Simulation summary

* O3-LiNiO₂: r²SCAN density of states within about 0.4 eV of the Fermi level 0.474 states/eV per atom, spin polarisation near the Fermi level 99.84 %, largest spin moment on one atom 0.964 μB
* L12 AgPt₃: AM05 density of states within about 0.4 eV of the Fermi level 0.859 states/eV per atom